Calculated properties

Compound & Symmetry & Case & Method & Theoretical energy band gap [eV] & experimental value \\
\hline
trigonal SnPtS₄ & P-3m1, trigonal & P = 0.5 GPa & LDA & 0.6 & - \\
tetragonal V₂MoCu & P4/mmm, tetragonal & - & HSE12s & 0.0 & - \\
Ir2GeSb & Pmc21 & - & SOGGA11 & 0.0 & - \\
monoclinic ordered IrAsTe₀.₅Se₀.₅ & P2₁, monoclinic & - & DD-RSH-CAM & 1.5 & - \\
monoclinic ordered Na₀.₅Li₀.₅CaAs₀.₅P₀.₅ & Pm, monoclinic & - & HSE06 & 2.4 & - \\
trigonal Rb₂O & P-3m1, trigonal & - & PBE0 & 1.8 & - \\
monoclinic GeO & P2₁/m, monoclinic & - & HISS & 3.3 & - \\
tetragonal TaAu & P4/nmm, tetragonal & - & N12 & 0.0 & - \\
trigonal W₃Se₄Te₂ & P-3m1, trigonal & in the Zr₃Se₄Te₂ lattice & rVV10 & 0.0 & - \\
orthorhombic ordered Sn₀.₁Si₀.₉ & Imm2, orthorhombic & - & HSE06 & 0.8 & - \\
tetragonal BaZn₂InSn & I-4m2, tetragonal & - & HSE06 & 0.0 & - \\
rhombohedral BiAlO₃ & - & biaxially strained by +0.8% in the (11-20) plane & LDA & 2.8 & - \\
orthorhombic Hf₃GeO₈ & Pmmm, orthorhombic & - & r2SCANh & 3.1 & - \\
tetragonal ordered K₀.₅Rb₀.₅BrF & I4mm, tetragonal & - & vdW-DF3-opt1 & 2.0 & - \\
trigonal HfSSe & P3m1, trigonal & biaxially strained by -0.8% in the (0001) plane & PBE0-1/3 & 2.0 & - \\
monoclinic Cu₂CdTiS₂Se₂ & C2, monoclinic & - & HSE06 & 1.6 & - \\
orthorhombic Ag₂HgSnS₂Se₂ & Fmm2, orthorhombic & biaxially strained by -2.4% in the (001) plane & PBEsol0 & 1.1 & - \\
trigonal ordered BeZn₂S₂.₅Se₀.₅ & P3m1, trigonal & - & evGW0@r2SCAN & 3.6 & - \\
AlGa2B2P5 & R3m & at 1.5 GPa & HSE12s+SOC & 1.4 & - \\
tetragonal NbIr & P4/mmm, tetragonal & - & r2SCAN+SOC & 0.0 & NbIr (phase not stated): band gap 0 eV (a metal, no gap) \\
tetragonal ordered CdS₀.₅Te₀.₅ & I-42d, tetragonal & - & DD-r2SCANH & 1.9 & - \\
tetragonal La₂InGe & P4/mmm, tetragonal & - & SCAN+rVV10 & 0.0 & - \\
trigonal Ni₂AuSn₂ & P3m1, trigonal & P = 6 GPa & HSE06 & 0.0 & - \\
trigonal ZrTi₂S₅Se & P3m1, trigonal & - & HSE06+D3(BJ) & 0.2 & - \\